Computed values

[r2SCAN meta-GGA] monoclinic NaNb10O18 (P21/c): Vzz(Na) = -0.49 ×10²¹ V/m², Na-site field-gradient asymmetry parameter = 0.33, magnitude of CQ(Na) = 1.24 MHz, highest NQR transition frequency for Na = 0.633 MHz
[r2SCAN+U] K2TlUCl8 (P2/m): me* (DOS) = 9.8 m_e, Nc at 300 K = 7.7e+20 cm^-3, energy difference from the first conduction band to the next with the same spin = 0.00 eV, energy of the opposite-spin conduction band minimum above the CBM = 0.47 eV, valence-band hole effective mass = 1.6 m_e, valence band DOS mass = 3.2 m_e
[r2SCAN shifted to the HSE06 gap] rhombohedral NaZn4P3 (R-3m): calculated absorption onset energy minus bandgap = 1.02 eV, optical absorption edge at 10 μm⁻¹ (direct transitions only) = 2.43 eV, α_dir(589 nm) = 0.45 per μm, ideal solar cell efficiency for a 0.5 μm thick absorber with direct absorption only = 11.8 %
[r2SCAN meta-GGA] orthorhombic CaRhIn2 (Cmcm): imaginary dielectric function ε2 (interband only) at 3 eV = 11, imaginary dielectric function ε2 (interband only) at 5 eV = 5.8